{"formula": "Ag2K3Te6", "sg": "I4/mmm", "xc": "r2SCAN+rVV10", "total magnetic moment per atom [μ_B/atom]": 0.0}
{"formula": "ScNbPt2Sn2", "sg": "I-42d", "xc": "r2SCAN meta-GGA", "total magnetic moment per atom [μ_B/atom]": 0.0}
{"formula": "Ir5Zr3B2", "sg": "P4/mbm", "xc": "GGA-PBE", "total magnetic moment per atom [μ_B/atom]": 0.0}
{"formula": "Be3Ni", "sg": "Fm-3m", "xc": "r2SCAN meta-GGA", "total magnetic moment per atom [μ_B/atom]": 0.0}
{"formula": "Na2FeC2O6", "sg": "P-1", "xc": "r2SCAN+U", "total magnetic moment per atom [μ_B/atom]": 0.0}
{"formula": "Zr2Sr2BaO7", "sg": "I4/mmm", "xc": "r2SCAN meta-GGA", "total magnetic moment per atom [μ_B/atom]": 0.0}
{"formula": "MoSeS", "sg": "P3m1", "xc": "r2SCAN+D4", "total magnetic moment per atom [μ_B/atom]": 0.0}
{"formula": "ZnFeMn2C", "sg": "P4/mmm", "xc": "r2SCAN meta-GGA", "total magnetic moment per atom [μ_B/atom]": 0.0}
{"formula": "TiCoF8", "sg": "Cm", "xc": "r2SCAN+U", "total magnetic moment per atom [μ_B/atom]": 0.0}
{"formula": "HgPdC2N2", "sg": "Imm2", "xc": "r2SCAN+rVV10", "total magnetic moment per atom [μ_B/atom]": 0.0}
{"formula": "ReLiO4", "sg": "R-3", "xc": "r2SCAN+rVV10", "total magnetic moment per atom [μ_B/atom]": 0.0}
{"formula": "SnPb2GeTe4", "sg": "P4/mmm", "xc": "r2SCAN+rVV10", "total magnetic moment per atom [μ_B/atom]": 0.0}
{"formula": "Hf3LiH8", "sg": "Pm-3m", "xc": "r2SCAN meta-GGA", "total magnetic moment per atom [μ_B/atom]": 0.0}
{"formula": "W2IrB6", "sg": "R-3m", "xc": "r2SCAN meta-GGA", "total magnetic moment per atom [μ_B/atom]": 0.0}
{"formula": "ScNaP2Se6", "sg": "P2/c", "xc": "r2SCAN meta-GGA", "total magnetic moment per atom [μ_B/atom]": 0.0}
{"formula": "YPt4Zn8", "sg": "I4/mmm", "xc": "GGA-PBE", "total magnetic moment per atom [μ_B/atom]": 0.0}